compound, space group, case, method, remark, result
Sc4CaSe5, "C2/m, no. 12", "Y(Sc) (site 1 of 2), site fraction 1/12", HSE06, -, density of states within about 0.4 eV of the Fermi level 0.334 states/eV per atom
RhY2Mg, "P4/mmm, no. 123", "Ca(Mg), site fraction 1/8", r2SCAN+rVV10+SOC, -, density of states within about 0.4 eV of the Fermi level 0.721 states/eV per atom
MoW2NbS8, "Imm2, no. 44", "Ga(W), site fraction 1/4", HSE06+D3(BJ), -, density of states within about 0.4 eV of the Fermi level 0.313 states/eV per atom
Cu2Sb2S5, -, free-standing 2D crystal, LDA, -, density of states within about 0.4 eV of the Fermi level 0.559 states/eV per atom
Ca2LaYGa4Ge4, C2/m, -, HSE06, -, density of states within about 0.4 eV of the Fermi level 0.290 states/eV per atom
ordered Zr0.5Ti1.5C, "P-3m1, no. 164", "neutral V(Zr), supercell size: 36 atoms", rev-vdW-DF2, -, density of states within about 0.4 eV of the Fermi level 0.915 states/eV per atom
GaAgSc2, "Fm-3m, no. 225", "Pb(Ga), site fraction 1/8", rMS-RPBEl, -, density of states within about 0.4 eV of the Fermi level 0.723 states/eV per atom
Cu2Ni3Y, "P6/mmm, no. 191", "Mn(Ni), site fraction 1/18", PBEsol, -, density of states within about 0.4 eV of the Fermi level 0.758 states/eV per atom; spin polarisation near the Fermi level -5.43 %; net spin moment of the cell 3.987 μB; largest spin moment on one atom 3.109 μB
Mo2W4Ta3, "P-3m1, no. 164", "neutral V(Mo), supercell size: 36 atoms", HSE06, -, density of states within about 0.4 eV of the Fermi level 0.498 states/eV per atom
Nb2Ta3HfN6, "P3m1, no. 156", "neutral Hf(Ta) (site 3 of 3), supercell size: 48 atoms", BEEF-vdW, -, density of states within about 0.4 eV of the Fermi level 0.233 states/eV per atom
AlPdRhZr, "I-4m2, no. 119", -, OFR2, "doubtful: the average over energy may be far from the value at the Fermi level itself, and can even change the other way", density of states within about 0.4 eV of the Fermi level 0.563 states/eV per atom
Y2CoPdC, P4/mmm, "Zn substituting for Pd, 1 in 6", HSE06, -, density of states within about 0.4 eV of the Fermi level 0.349 states/eV per atom
ordered NbMo2.5W0.5, "Immm, no. 71", -, PBEsol, -, density of states within about 0.4 eV of the Fermi level 0.510 states/eV per atom; shear modulus (Hill average) 114.6 GPa; Young's modulus (Hill average) 299.8 GPa; highest zone-centre vibration of the computed cell 273.0 cm⁻¹; energy of mixing from NbMo3 and NbW3 in the Immm structure 4.565 meV/atom; Poisson's ratio (Hill average) 0.308
Sc3In2Al, P4/mmm, "neutral Sc-on-In antisite, 24-atom cell", rVV10, -, density of states within about 0.4 eV of the Fermi level 0.908 states/eV per atom
A15 Nb3Si, -, "Co(Nb), site fraction 1/24", r2SCAN+rVV10, -, density of states within about 0.4 eV of the Fermi level 0.881 states/eV per atom
AlNiLa, "P21/c, no. 14", "Si(Al), site fraction 1/8", PBEsol, -, density of states within about 0.4 eV of the Fermi level 0.628 states/eV per atom